Calculated properties

Task: estimate the r2SCAN on r2SCAN+rVV10 geometries result for an F atom (bonded to O of the surface) of reacted F2 (split into F (on Si) and FHO (with OH from the slab, with no bond to the surface)) on amorphous SiO2 with 4.1 OH per nm² (coverage 0.69 per nm²) (remark: one small patch, and a learned potential made the glass; the surface is metastable, as it has a lower form; other products may be lower).
Answer: Bader charge of F (ground state) -0.20 e

Q: What does r2SCAN on r2SCAN+rVV10 geometries give for an F atom (bonded to Mg of the surface) of reacted CF2 (split into CO (with O from the slab, on Mg) and 2 × F (on Mg)) on MgO(100) (clean surface) (θ = 0.71 nm⁻²) (remark: other products may be lower)?
A: The Bader charge of F (ground state) is -0.84 e, the Bader charge of F (with the core hole, counting its charge) is -0.01 e and the adsorbate's gain of Bader electrons with the core hole (which overstates the charge transfer) is 0.20.

Task: estimate the r2SCAN on r2SCAN+rVV10 geometries result for an F atom (bonded to Ga; accepting an H bond from O; one of 3 alike) of intact adsorbed GaF3 on hydroxyl-covered (0001) face of alpha-Al2O3 bearing 15.3 bridged OH groups per square nanometre (θ = 0.73 nm⁻²).
Answer: Bader charge of F (ground state) -0.74 e, Bader charge of F (with the core hole, counting its charge) 0.03 e, adsorbate's gain of Bader electrons with the core hole (which overstates the charge transfer) 0.15 and range of the initial-state F 1s shifts over the like atoms (highest less lowest) 0.41 eV

Task: estimate the r2SCAN on r2SCAN+rVV10 geometries result for an F atom (bonded to Hf of the surface) of reacted XeF2 (split into Xe (on Hf) and 2 × F (on Hf)) on bare, unpassivated (-111) surface of the monoclinic polymorph of HfO2 (θ = 0.76 nm⁻²) (remark: other products may be lower).
Answer: Bader charge of F (ground state) -0.68 e, Bader charge of F (with the core hole, counting its charge) 0.04 e and adsorbate's gain of Bader electrons with the core hole (which overstates the charge transfer) 0.28